Computed values

Crystal, Space group, System, measured, Method, Computed E_g [eV]
cubic perovskite cesium lead bromide, -, P = 0.5 GPa, -, GW (G₀W₀@PBE), 2.62
cubic BTO, -, -2% biaxial strain parallel to (001), "unstrained BaTiO3 (Pm-3m): band gap 3.41 eV (thermal gap from high-temperature equilibrium conductivity (above 600 C), conductivity minimum vs PO2)", B3LYP, 3.31
O8Ru3W, R-3, -, -, DFT (PBEsol), 0.00
C7Si5, Amm2, P = 2 GPa, -, rev-vdW-DF2, 0.00